| Formula | System | Method | Remark | Result |
|---|---|---|---|---|
| aqueous cleavage of the Si-O bond of Si(CH(CH3)2)(OH)2-OSiH3 (a cluster model of a low-k film or a silane's monolayer) by HF with H3O⁺ | reactants plus 3 explicit H2O, preformed etchant complex conc. 1 M, associative mechanism | PBE0-D3(BJ)/SMD//B3LYP-D4 | this method missed its lab check; the change with temperature is unreliable | log10 of the Eyring rate per bond in s⁻¹ (80 °C, 1 mol/L of preassociated etchant) 0.5 |
| splitting of Si(CH3)3–OH (a cluster mimicking low-k organosilica) at the Si–O bond by HF2⁻ under aqueous conditions | adduct-free direct pathway, 1 M etchant, 3 added explicit waters | ωB97M-V/C-PCM//B3LYP-D4 | this method missed its lab check; the change with temperature is unreliable | log10 of the Eyring rate per bond in s⁻¹ (80 °C, 1 mol/L of etchant) -2.5 |